Calculated properties

Y2HfAs3 (C2/m, monoclinic) by BEEF-vdW => mean density of states in a window of roughly ±0.4 eV centred on E_F 0.292 states/eV per atom
yttrium disilicide (P6/mmm, hexagonal), Na_Si, 6.25% Na by DFT-r2SCAN (remark: doubtful) => mean density of states in a window of roughly ±0.4 eV centred on E_F 0.459 states/eV per atom
Mo5S7SeTe2, I_Te (site 2 of 2) in a sheet, 16.7% I by DFT-PBEsol (remark: doubtful) => EA 4.18 eV
VWCo2Ge2 (Pmn21, orthorhombic) by SOGGA (remark: doubtful: it includes the strain energy of another functional's geometry) => formation energy referenced to the Pnma phases of VCoGe and WCoGe -5.860 meV per atom